DFT results

When the Zn<sub>3</sub>Ni<sub>4</sub>Mn(01-18) surface (space group R-3m) is calculated with RPBE, the adsorption energy of H by RPBE is -0.52 eV.

We ran r²SCAN on the neutral Ga vacancy in Ga<sub>2</sub>Si<sub>2</sub>O<sub>7</sub> (space group C2/c) and found that its change of the net moment by a vacancy is 3 μB.

When the orthorhombic SnSrO<sub>3</sub>(120) surface (space group Pnma) is calculated with r2SCAN+rVV10, the surface energy is 1.74 J/m².

When Zn<sub>3</sub>K<sub>2</sub>SiP<sub>4</sub> (space group Ibam) is calculated with the study of doping limits (r2SCAN, against HSE06's band edges), the p-type doping limit above the valence-band top is 0.08 eV and the n-type doping limit below the conduction-band bottom is 0.21 eV.

When Co<sub>2</sub>Fe<sub>8</sub>Ge (space group C2/m) is calculated with r²SCAN, the shear modulus is 76 GPa and the Young's modulus is 198 GPa.

We ran r2SCAN+rVV10 on In<sub>4</sub>Se<sub>3</sub>S<sub>2</sub> (space group C2/m) (remark: with most of the surface rearranged) and found that its elongation of the equilibrium shape is 1.32, its flatness of the equilibrium shape is 1.08, its share of the equilibrium shape on its main form of face is 29 %, its mean surface energy of the equilibrium shape is 0.35 J/m², its formation energy of a 5 nm particle is -0.573 eV per atom and its sphericity of the equilibrium shape is 0.893.

When HgAg<sub>2</sub>GeTe<sub>2</sub>S<sub>2</sub> (space group C2) is calculated with r2SCAN+rVV10, the volume is 26.9 Å³ per atom.

When AlLiGeSe<sub>4</sub> (space group I-4) is calculated with r²SCAN, the calculated band gap is 2.22 eV.